formula	space group	case	theory	result
GeSi	P1	aluminum replacing silicon (site 3 of 6), on 1 of 12 sublattice sites	GFN1-xTB (tight binding)	calculated energy gap between occupied and unoccupied states 0.000 eV
yttrium titanium aluminum oxide YTiAl$_{2}$O$_{6}$	R3	-	B3LYP	calculated energy gap between occupied and unoccupied states 2.854 eV; max. atomic spin moment m$_{s}$ 0.854 μB
Ge$_{2}$Si	Imma	aluminum replacing germanium (next to 4 Ge), on 1 of 20 sublattice sites	GFN1-xTB (tight binding)	calculated energy gap between occupied and unoccupied states 0.000 eV
In3Al3As5Sb	Cm	Zn substituting for Al (site 3 of 3), 16.7% Zn	LDA	calculated energy gap between occupied and unoccupied states 0.000 eV
copper indium gallium telluride Cu$_{2}$InGaTe$_{4}$	I$\bar{4}$	lead replacing gallium, on 1 of 4 sublattice sites	r2SCAN+rVV10	calculated energy gap between occupied and unoccupied states 0.000 eV
potassium tin oxide K$_{2}$SnO$_{3}$	Pnma	neutral tin vacancy, supercell size: 24 atoms	HSE	calculated energy gap between occupied and unoccupied states 1.050 eV; total magnetization of the cell 2 μB; max. atomic spin moment m$_{s}$ 0.457 μB
Si4Ge3Sn	Pmm2	neutral Si vacancy (site 3 of 4), 32-atom cell	GFN1-xTB (tight binding)	calculated energy gap between occupied and unoccupied states 0.000 eV
niobium phosphide NbP$_{2}$	C2/m	titanium replacing niobium, on 1 of 12 sublattice sites	GGA-PBEsol	calculated energy gap between occupied and unoccupied states 0.000 eV
CdHgSSe	Pmm2	phosphorus replacing sulfur, on 1 of 8 sublattice sites	GGA-PBEsol	calculated energy gap between occupied and unoccupied states 0.000 eV
SnSi2Ge3	Cm	neutral Ge-on-Si antisite (site 3 of 4), 36-atom cell	GGA-PBEsol	calculated energy gap between occupied and unoccupied states 0.155 eV
mercury lead oxide HgPbO$_{3}$	R$\bar{3}$c	nitrogen replacing oxygen, N doping level: 16.7%	GGA-PBEsol	calculated energy gap between occupied and unoccupied states 0.000 eV
In3Ga2AlN6	Cm	neutral Ga interstitial, 36-atom cell	GGA-PBE	calculated energy gap between occupied and unoccupied states 0.000 eV
tungsten molybdenum germanide WMo$_{2}$Ge$_{6}$	C222	neutral tungsten vacancy, supercell size: 36 atoms	GGA-PBE	calculated energy gap between occupied and unoccupied states 0.000 eV
molybdenum tungsten selenide MoWSe$_{4}$	P$\bar{3}$m1	antimony replacing molybdenum, Sb doping level: 16.7%	PBE+D3(BJ)	calculated energy gap between occupied and unoccupied states 0.000 eV
In2Ga2Se3Te	P3m1	Sb substituting for Se (site 1 of 3), 1 in 12	optB86b-vdW	calculated energy gap between occupied and unoccupied states 0.000 eV
Al$_{3}$As$_{2}$Ga$_{3}$Sb$_{4}$	P1	tin replacing aluminum (next to 2 As and 2 Sb), on 1 of 6 sublattice sites	PW91	calculated energy gap between occupied and unoccupied states 0.000 eV